DFT results

| Compound | System | Functional | Remark | Result |
|---|---|---|---|---|
| pristine InAs(110) | band of the As-Si stretch of Si bonded to As and three C (one mode per cell) at the reacting site after the step SiMe3(NMe2) → SiMe3* + NMe2*, simulation cell of 1.6 nm² | rev-vdW-DF2 | not checked against measurements; the product may have lower forms | infrared intensity (per cell, field normal to the surface) 6.3 km/mol |
| β-Si3N4(0001) with 6.0 NH2 and 6.0 NH per nm² | band of the rock of CH3 bonded to C (mixed with the C-C stretch of CH3 bonded to C; 2 modes per cell) at the reacting site after the step N-H* + Ru(EtCp)(dmpd) → N-Ru(EtCp)* + Hdmpd (dmpd = 2,4-dimethylpentadienyl), 1.5 nm² cell | DFT-PBEsol | not checked against measurements; the product may have lower forms | infrared intensity (per cell, field normal to the surface) 0.7 km/mol |
| amorphous SiO₂ with a surface OH density of 4.1 nm⁻² | band of the Si-O stretch of OH bonded to Si (the lower in wavenumber of 2 such; 2 modes per cell) at the reacting site after the step O-H* + SiMe3(OEt) → O-SiMe2(OEt)* + CH4, simulation cell of 1.5 nm² | DFT-PBEsol | not checked against measurements; one small patch, and a learned potential made the glass; the product may have lower forms; rough, from few k-points | infrared intensity (per cell, summed over both in-plane directions) 640 km/mol |
| H–Ge(100)(2×1) with one Ge–H bond per dimer atom | band of the torsion of CH3 bonded to N (mixed with the skeletal bend at Hf bonded to Ge and three N; 3 modes per cell) at the reacting site after the step Ge-H* + Hf(NMe2)4 → Ge-Hf(NMe2)3* + HNMe2, simulation cell of 1.3 nm² | r2SCAN+rVV10 | not checked against measurements; the product may have lower forms | infrared intensity (per cell, field normal to the surface) 13 km/mol |